DFT-HSE06 run on monoclinic Ga2O3, Ca_{Ga}-Zr_{Ga} complex, charge +1, spin 1/2, on the Ga site with 6 O at a mean 2.00 Å and the Ga site with 6 O at a mean 2.00 Å, about C1 symmetry, nucleus: Ga with 4 O at 1.80 to 1.91 Å, 1.91 Å from the atom with the most spin finished: ⁶⁹Ga quadrupolar coupling constant C_Q = 37.1 MHz, electric field gradient asymmetry parameter = 0.30, spin-up minus spin-down electron count in the atom's Voronoi cell = -0.005 electrons, spin-up minus spin-down s occupation in the atom's PAW sphere = -0.004 electrons, PAW-sphere p spin population of the atom = -0.009 electrons, integrated d spin density inside the atomic PAW sphere = 0.005 electrons
r²SCAN on HSE06 geometries run on wurtzite GaN in P63mc, Mn on Ga's site next to O on N's site, charge +1, spin 2, about Cs symmetry, nucleus: Ga with 4 N at 1.94 to 1.98 Å, 3.13 Å from the atom with the most spin, mean of 2 alike finished: ⁶⁹Ga quadrupolar coupling constant C_Q = 10.3 MHz, spin-up minus spin-down electron count in the atom's Voronoi cell = 0.003 electrons
RPBE-D3//r²SCAN+rVV10 run on AsH3/Si(111):Cl, with each top-layer Si bonded to a single Cl, molecular adsorption, coverage 0.87 nm⁻² (remark: not checked against measurements) finished: binding energy to the surface (negative if bound) = -0.16 eV
rev-vdW-DF2 run on adsorbed MoCl on the Si-terminated (110) surface of Mo3Si at a preadsorbed Si coverage of 5.9 atoms nm⁻², slab area 1.35 × 10⁻¹⁴ cm² per cell finished: shortest adsorbate-surface Mo-Mo bond length = 2.49 Å, shortest Mo-Si distance (adsorbate Mo, surface Si) = 2.51 Å, intra-adsorbate Mo–Cl bond length = 2.31 Å
rev-vdW-DF2 run on reaction MoHCp(CO)3* → MoH(CO)3* + (Cp)* on Mo(110) precovered with 9.1 CO per nm², slab area 1.75 × 10⁻¹⁴ cm² per cell (remark: this method missed its lab check on clean surfaces' barriers; only an estimate, as no saddle converged; the clean surface's value is doubtful) finished: coverage-induced shift of the transition-state energy from its clean-surface value, both relative to the gas phase = 4.12 eV
DFT-r2SCAN run on In-Zn-O in the amorphous phase (In:Zn at. ratio 5:1), Zn atom (bonded to 5 O; 3.54 Å from the defect) at an O vacancy holding one H (charge -1; as H on metal; the missing O was bonded to 3 In; nearest metals In at 1.9 Å, In at 2.0 Å, In at 3.4 Å, In at 3.5 Å and Zn at 3.5 Å) (remark: not checked against measurements; a learned potential made the glass; it may ionize in a larger cell; metals trap two of the electrons, and in HSE06 such forms are almost never as stable as charge +1; without the cell's charged background, about 0.2 eV higher per unit of positive charge; with the core hole its sign may differ) finished: initial-state ΔBE(Zn 1s) vs. the Zn mean in the defect-free film = -0.16 eV, initial-state contribution to the Zn 1s binding energy shift, referenced to the same atom with no defect present = 0.07 eV
r²SCAN + T-matrix run on C in Fd-3m, Bi_{C}, zero net charge, N↑ − N↓ = 1 (remark: not checked against measurements; leaves out scattering by the defect's spin or reorientation) finished: lowest resonance frequency in phonon scattering from the phase shifts, including broad resonances = 3.7 THz
DFT-HSE06 run on bixbyite In2O3, Ga_{In}-Mo_{In} complex, ground-state structure at each charge state q (remark: the supercell may bias an open shell's anisotropy; a charge isn't stable at this strain; not checked against measurements) finished: change in defect formation energy at +2% biaxial strain in the (001) plane, most favorable orientation, charge state +1, Fermi level at the VBM = 259 meV
HSE06 on r²SCAN geometries run on In-Ga-O in the amorphous phase (In:Ga at. ratio 1:5), In atom (with a share of the trapped electrons; neighbours O at 2.18, 2.19, 2.19, 2.21 and 2.53 Å; nearest metal In at 2.86 Å; 3.7 Å from the defect) at interstitial H (charge -1; as a hydroxyl; nearest metals Ga at 2.5 Å, Ga at 2.6 Å, Ga at 2.8 Å, Ga at 3.0 Å and Ga at 3.2 Å) (remark: such values missed their lab check, which had only other elements; a learned potential made the glass; metals trap two of the electrons, and in HSE06 such forms are almost never as stable as charge +1; includes a lasting rearrangement of the glass) finished: ¹¹⁵In C_Q = 194 MHz, quadrupolar asymmetry parameter η_Q = 0.55
TASK run on C_i near the interface of nitrided SiO2 with polar-face 4H-SiC, 0.6 Å into the amorphous SiO2 from interface 2, the C face, (000-1), of 4H-SiC against nitrided SiO2, bonded to 1 C + 1 O at charge +2, bonded to 1 C + 1 O + 1 Si at charge -2 (remark: one site in one model; one charge is only metastable; includes a wider rearrangement of the stack; the same calculation in HSE06 missed its lab check) finished: E(+1/0) − E_V in terms of the 4H-SiC valence band edge = -0.08 eV
r²SCAN+rVV10 run on amorphous Al2O3 with 7.2 F per nm², etch step *AlF2 + *O + HF(g) + H2O(g) → *AlF2-F + *O-H + H2O(g), where F is shared with Al (HF splitting its H-F bond over AlF2 and O, with H2O as the proton's relay), at a site with one Al that starts bonded to F at 1.65, F at 1.72, O at 1.79 and O at 1.82 Å, 1.11 nm² cell (remark: not checked against measurements; a better way to the gas may need less; a higher saddle may lie on the way; one patch of a glass that a learned potential made; one site of one small amorphous model; other bonds change too; the barrier may be largely the molecule's release from another site; the molecule first splits at other atoms; the saddle covers only a later part of the step; the surface is metastable, as it has a lower form) finished: largest forward energy span between any two states of the reaction profile, including desorption = 1.62 eV
one-shot HSE06 on r²SCAN+rVV10 orbitals and geometries run on vacuum-separated Hf0.5Zr0.5O2 (101) slab containing 8 cation planes and constructed from the nonpolar orthorhombic structure (space group Pbcn), Miller indices referred to a 4.9 × 5.7 × 5.2 Å cell, alternating Hf and Zr planes, 3 H2O adsorbed per 41 Å² cell on each surface (remark: the same calculation in r2SCAN+rVV10 missed its lab check; the bare film is only metastable) finished: [E(slab + n H2O) − E(bare slab) − n E(H2O)]/n = -1.327 eV